crystal, symmetry, case, theory, remark, result
Co2Pt2NiAl, C2/m, "(010) surface, 7.4 Å film", vdW-DF-cx, doubtful: it includes the strain energy of another functional's geometry, surface energy 2.58 J/m²
Pd3Au2Mg, Cmmm, -, r2SCAN-L, doubtful: it includes the strain energy of another functional's geometry, formation energy -0.35 eV per atom
Ti2In3, P4/m, "(100) surface, 10.1 Å film", LDA, doubtful: it includes the strain energy of another functional's geometry, surface energy 1.53 J/m²
yttrium indium selenide (YInSe3), P3m1, "neutral interstitial hydrogen, 35-atom host supercell, chemical potentials taken from the elemental phases", HSE06+D3(BJ), doubtful: it includes the strain energy of another functional's geometry, formation energy 1.14 eV
AgCu4Zn5, P4/mmm, "(110) surface, 6.0 Å film", HSE, doubtful: it includes the strain energy of another functional's geometry, surface energy 1.19 J/m²
Hf2Co7NiGa6, Fmm2, -, r²SCAN, -, density 10.39 g/cm³; mean distance to the nearest neighbour 2.497 Å; lattice constant a 8.062 Å; lattice constant b 8.068 Å; lattice constant c 12.25 Å; mean distance from Co to its 14 nearest neighbours 2.699 Å
intermetallic CaPd4Ga2Al, R-3m, "neutral gallium vacancy defect, 32-atom host supercell, chemical potentials taken from the elemental phases", r²SCAN, doubtful, formation energy 2.07 eV
La2TeS2, Fddd, -, HSE, -, volume 34.7 Å³ per atom
GaAlP2, P21/m, -, PET-OMAD-S (machine-learned potential), -, volume 20.5 Å³ per atom
intermetallic Co3NiCu3 (100) surface, I4mm, thickness t = 3.7 Å, PET-OMat-S (machine-learned potential), -, surface energy 2.14 J/m²
ordered In0.125Ga0.875P0.75Sb0.25, Pm, -, evGW@r2SCAN, -, computed widest gap near the Fermi level 1.176 eV; computed gap between filled and empty levels 1.176 eV
BaIrNiAs2, I-4m2, "(100) surface, 8.0 Å film", rev-vdW-DF2, -, computed band gap 0.00 eV
intermetallic RhCo4 (10-11) surface, R-3m, thickness t = 4.4 Å, GGA-PBEsol, -, surface energy 2.76 J/m²
strontium osmium oxide (SrOs2O6), P-31m, "(11-20) face, thickness t = 10.6 Å", vdW-DF, doubtful: the gap is so narrow that the bands may be crossed or inverted, computed band gap 0.11 eV
ruthenium cobalt aluminum silicide (RuCo4AlSi4), Amm2, -, GGA-PBEsol, -, formation energy -0.59 eV per atom
Ga4GeSb2Se, I-42m, "bismuth-on-antimony substitution, site fraction 1/10", SCAN+rVV10, doubtful: it includes the strain energy of another functional's geometry, substitution energy 0.42 eV
InGa3Se3S, Pm, "sheet, 2 layers", HSE06+D3, doubtful, hole mass (harmonic mean over directions) 3.467 m_e
calcium tin oxide (Ca6Sn2O), Fm-3m, "neutral oxygen vacancy defect, supercell size: 36 atoms", LDA, -, computed gap between filled and empty levels 0.053 eV
Sc3C, R-3m, "(11-20) surface, 9.8 Å film", optB88-vdW, -, work function 3.16 eV
La4Y6Pd3Pt, P1, -, PET-OMat-S (machine-learned potential), -, transverse speed of sound in a polycrystal 1.799 km/s; elastic Debye temperature 195.7 K
alpha-PbO2-type tin dioxide, -, "cadmium-on-tin substitution, site fraction 1/8", LDA, -, net spin moment of the cell 2 μB; largest spin moment on one atom 0.227 μB
magnesium tantalum nitride (MgTaN2), I4_1/amd, "carbon-on-nitrogen substitution, site fraction 1/16", r²SCAN, -, substitution energy 2.08 eV
BaLiCdGa2, C2, -, r²SCAN, -, density of states within about 0.4 eV of the Fermi level 0.546 states/eV per atom
Nb6Mo2CoNi3Cu4, Fmm2, -, GGA-PBEsol, -, density of states within about 0.4 eV of the Fermi level 0.977 states/eV per atom; spin polarisation near the Fermi level -0.56 %; largest spin moment on one atom 0.342 μB